Crystal	Symmetry	Theory	Density of states N(E) averaged over approximately EF ± 0.2 eV [states/eV per atom]
trigonal Co2AgCuAl6	P3m1, trigonal	rMS-RPBEl	0.352